First-principles data

## Ni2CuSi (I4/mmm)
PET-OMat-S (machine-learned potential) results
bulk modulus B: 197 GPa

## Rb2Mg2PSb (P4mm)
BLYP results
bulk modulus B: 18 GPa

## Zn2InPN4 (Pmn2_1)
PET-OMat-S (machine-learned potential) results
bulk modulus B: 154 GPa

## HfN (hafnium nitride) (P6_3/mmc)
DFT (r2SCAN) results
bulk modulus B: 285 GPa
lab value: HfN (Fm-3m): bulk modulus 260 GPa

## Mg4HgZnTe6 (P3m1)
DFT-PBEsol results
bulk modulus B: 39 GPa

## V2Ru (P-3m1)
DFT-PBEsol results
bulk modulus B: 257 GPa

## Ba2La2O2SeS2 (C2/m)
SevenNet-0 (machine-learned potential) results
bulk modulus B: 35 GPa

## half-Heusler LiAlSi
DFT-PBEsol results
bulk modulus B: 66 GPa

## PbSiS2Se2 (C2)
PET-OMAD-S (machine-learned potential) results
bulk modulus B: 12 GPa

## Hf2CrN (P63/mmc)
MACE-MPA-0 (machine-learned potential) results
remark: not the ground state
bulk modulus B: 128 GPa

## Mg9InSn2 (P4/mmm)
SevenNet-0 (machine-learned potential) results
bulk modulus B: 39 GPa

## CaMg2Pd3 (P4/mmm)
MACE-MPA-0 (machine-learned potential) results
bulk modulus B: 72 GPa

## In3AlSbP3 (Pm)
DFT-PBEsol results
bulk modulus B: 61 GPa

## BaCa5Ga2O2 (I4/mmm)
DFT-PBEsol results
bulk modulus B: 50 GPa

## NbAu3 (Pmmn)
PET-OMat-S (machine-learned potential) results
bulk modulus B: 158 GPa

## Al7P2As3Sb2 (R3m)
PET-MAD-S 1.6 (machine-learned potential) results
bulk modulus B: 65 GPa

## MgCo2P2 (I4/mmm)
SevenNet-l3i5 (machine-learned potential) results
bulk modulus B: 154 GPa

## Rb3Sc2AlSb3H3 (R3)
PET-OMat-S (machine-learned potential) results
bulk modulus B: 21 GPa

## Ir2RhCo2 (Cmcm)
PET-OMat-S (machine-learned potential) results
bulk modulus B: 223 GPa

## HfTiAgCu (P4mm)
DFT-PBEsol results
bulk modulus B: 137 GPa

## Y3GaO (Pm-3m)
BEEF-vdW results
bulk modulus B: 84 GPa

## MgIn2GeN4 (I-42m)
SevenNet-l3i5 (machine-learned potential) results
bulk modulus B: 135 GPa

## Cs2CuAuCl6 (I4/mmm)
DFT-PBEsol results
bulk modulus B: 17 GPa

## LaYNb4Ru6 (I4/mmm)
DFT-PBEsol results
bulk modulus B: 169 GPa

## RbZnInBr6 (P312)
DFT-PBEsol results
bulk modulus B: 15 GPa

## Y2CoGa3 (Cm)
DFT-PBEsol results
bulk modulus B: 92 GPa

## YGa2AlN4 (I-4)
PET-MAD-S 1.6+D3(BJ) (machine-learned potential) results
bulk modulus B: 171 GPa

## Y2SnAlC (P4/mmm)
hybrid DFT (HSE06) results
bulk modulus B: 94 GPa

## MoRh3Al2 (P4/mmm)
DFT-PBEsol results
bulk modulus B: 240 GPa

## SnCd4Se5 (I-4)
PET-OMAD-S (machine-learned potential) results
bulk modulus B: 48 GPa

## La3AuGa2 (P4/mmm)
DFT-PBEsol results
bulk modulus B: 62 GPa

## Mg2AuCu (Fm-3m)
DFT (LDA) results
bulk modulus B: 96 GPa